Calculated properties

When a Na-for-C substitution in β-SiC (off-centre Na configuration with q = +3, phonon–electron scattering omitted) is calculated with HSE06 (partly with r2SCAN force constants) + T-matrix and Boltzmann transport (remark: the same calculation in r2SCAN missed its lab check on dopants that give free carriers; the defect's scattering is probably a little low; rough, as it's largely extrapolated to long waves; from a small supercell, whose images affect the defect strongly; rough, as an atom is too loosely held to be harmonic), the lattice thermal conductivity at 300 K for a defect concentration of 1 × 10²¹ cm⁻³ is 24.0 W m-1 K-1. When an As interstitial defect in wurtzite AlN (P63mc) (q = -1, without phonon-carrier scattering, orientational average) is calculated with HSE06 (partly with r2SCAN force constants) + T-matrix and Boltzmann transport (remark: the same calculation in r2SCAN missed its lab check on dopants that give free carriers; the defect's scattering is probably a little low; rough, as a distortion around the defect is nearly unstable), the κ_lat(300 K) at a defect concentration of 1×10¹⁷ cm⁻³ is 335 W m-1 K-1, the lattice component of the thermal conductivity at 300 K with 1 × 10¹⁸ defects per cm³ is 306 W m-1 K-1, the lattice thermal conductivity κl (300 K, 1e19 defects/cm³) is 205 W m-1 K-1 and the lattice thermal conductivity at 300 K for a defect concentration of 1 × 10²⁰ cm⁻³ is 71.9 W m-1 K-1.